Calculated properties

Within r2SCAN, Ca₆Y₇Sb₃O₂₄ (space group P-1) is found to have a crystallographic density D_x of 5.01 g cm⁻³, a ΔE vs. competing phases of 42 meV/atom and a cohesive energy of the solid of 6.06 eV/atom.

Within r2SCAN, NaBC₅ (space group Pm) is found to have an E_f of -0.10 eV/atom.

Within r2SCAN+U, Cs₂CoO₃ (space group Cmce) is found to have a largest site-resolved magnetic moment of 2.84 μ_B, a J_s of 0.00 T and a lowest energy among non-FM spin configurations, referenced to FM of -242 meV per magnetic atom.

RhNbO₄ (space group I4₁md) was studied in PBE, where its E_f equals -1.83 eV/atom.

CaFe₁₁O₁₆ (space group Cm) was studied in r2SCAN+U, where its calculated band gap equals 0.47 eV.

Within r2SCAN, KFeSe₂ (space group P2₁/c) is found to have a calculated lowest direct bandgap of 1.09 eV.

MgVO₃ (space group R3c) was studied in r2SCAN, where its largest site-resolved magnetic moment equals 0.77 μ_B and its J_s equals 0.24 T.

Within r2SCAN+rVV10, SrPbFe₂O₆ (space group Fm-3m) is found to have an E_f of -1.88 eV/atom.

FeCoSi (space group Pnma) was studied in r2SCAN, where its compression modulus equals 185 GPa.

FeCoB₄ (space group P2₁/m) was studied in PBE, where its cell volume per atom equals 7.2 Å³ per atom.

Within r2SCAN, Mn₁₀Ir₁₆P₃ (space group P4/mmm) (remark: the magnetic order is undecided) is found to have a magnetic moment per atom of 0.00 μ_B/atom.

Within r2SCAN+rVV10, CdPO₃F (space group R-3) is found to have a G of 23 GPa and a tensile modulus of 56 GPa.

CrReB (space group P4/mbm) was studied in r2SCAN, where its E_f equals -0.29 eV/atom.

Within r2SCAN+rVV10, CsY(CN₂)₂ (space group R-3m) is found to have a crystallographic density D_x of 3.63 g cm⁻³, a ΔE vs. competing phases of 96 meV/atom and a cohesive energy of the solid of 5.74 eV/atom.

Ni₃Mn₂O₆ (space group C2) was studied in r2SCAN+U, where its cell volume per atom equals 10.1 Å³ per atom.

Within r2SCAN, Li₃IrO₄ (space group C2/m) is found to have an E_f of -1.66 eV/atom.

Ca2YRuO6 (space group P1) was studied in r2SCAN, where its cell volume per atom equals 12.7 Å³ per atom.

CuAsO₄ (space group C2/c) was studied in r2SCAN, where its cell volume per atom equals 13.5 Å³ per atom.

Within r2SCAN, CeCo3B2 (space group P6/mmm) (no spin) is found to have a crystallographic density D_x of 8.65 g cm⁻³, a cohesive energy of the solid of 5.47 eV/atom and a N(E_F) of 0.42 per eV per atom.

KCaP (space group P-6m2) was studied in HSEsol, where its calculated lowest direct bandgap equals 0.81 eV, its crystallographic density D_x equals 1.82 g cm⁻³ and its ΔE vs. competing phases equals 277 meV/atom.

K₂BaO₂ (space group I-42d) was studied in HSE06, where its cell volume per atom equals 23.1 Å³ per atom.

Within r2SCAN+rVV10, Hg₇O₆Cl₂ (space group P-1) is found to have a magnetic moment per atom of 0.00 μ_B/atom.

Within r2SCAN+rVV10, Al₂Si₂O₅(OH)₄ (space group P1) is found to have a crystallographic density D_x of 2.65 g cm⁻³, a ΔE vs. competing phases of 10 meV/atom and a cohesive energy of the solid of 5.53 eV/atom. Measurements on it find a density of 2.62 g/cm³ (kaolinite).

Within HSE06, Cs6Tl2Pb3Sn4 (space group P1) is found to have a calculated lowest direct bandgap of 1.31 eV.

Within r2SCAN+D3, HgIBr (space group P4₂mc) is found to have a cell volume per atom of 36.8 Å³ per atom.

Li₂Fe₃O₅ (space group P1) was studied in r2SCAN+U, where its calculated band gap equals 0.85 eV.

Gd(OH)₃ (space group Cmcm) was studied in r2SCAN+rVV10, where its calculated lowest direct bandgap equals 4.16 eV.

Within r2SCAN+rVV10, LuCCl (space group C2/m) is found to have a cell volume per atom of 18.3 Å³ per atom.

Within PBE, NdZnPO (space group R-3m) is found to have a crystallographic density D_x of 5.90 g cm⁻³ and a ΔE vs. competing phases of -73 meV/atom.

Na₃MgNbO₅ (space group C2) was studied in a learned potential, on a structure that the potential relaxed and DFT didn't, where its volume of the MLFF-optimized structure without DFT optimization equals 11.22 Å³ per atom, its E_f (MLIP energy and geometry, not DFT-relaxed) equals -2.553 eV/atom and its machine-learned force field energy above the hull of competing phases (MLFF-optimised geometry, not optimised by DFT) equals 34 meV/atom.

LiPtGa2 (space group Fm-3m) was studied in r2SCAN, where its crystallographic density D_x equals 9.98 g cm⁻³, its cohesive energy of the solid equals 3.89 eV/atom and its N(E_F) equals 0.21 per eV per atom.

Rb₂NiPdF₆ (space group P4/mmm) was studied in r2SCAN+U, where its crystallographic density D_x equals 5.07 g cm⁻³ and its ΔE vs. competing phases equals 3 meV/atom.